Computed values

When PdUSe3 (Pnma) is calculated with r2SCAN, the total magnetic moment per atom is 0.40 μB/atom. We ran r²SCAN+U on CuMoO4 (copper molybdate) (P2/c) and found that its total magnetic moment per atom is 0.00 μB/atom. We ran r2SCAN on NaBa3Eu3Si6O20 (Ama2) and found that its total magnetic moment per atom is 0.55 μB/atom. When KPuCl5 (C2/c) is calculated with r²SCAN+rVV10, the total magnetic moment per atom is 0.57 μB/atom.